CH3EuO7S (P4_3, no. 78) was studied in r2SCAN+rVV10, where its net magnetic moment equals 0.46 μB per atom. Within r²SCAN, YFe2Si3 (Cmcm) is found to have a net magnetic moment of 0.00 μB per atom. VP5O15 (P21/m) was studied in r2SCAN+rVV10, where its net magnetic moment equals 0.00 μB per atom. Within r2SCAN+U, SrNi(PO4)2 (C2/m, no. 12) is found to have a net magnetic moment of 0.00 μB per atom. Within r2SCAN+U, the silver cobalt gallium fluoride Ag2CoGaF7 (Imma, no. 74) is found to have a net magnetic moment of 0.00 μB per atom. the Mg-Zr-Sn compound Mg6ZrSn (Amm2, no. 38) was studied in r²SCAN, where its net magnetic moment equals 0.00 μB per atom. CuFe3(PO4)4 (Pm, no. 6) was studied in r2SCAN+U, where its net magnetic moment equals 0.00 μB per atom. Within r²SCAN, Fe12Cu2Al37 (Cm) is found to have a net magnetic moment of 0.00 μB per atom.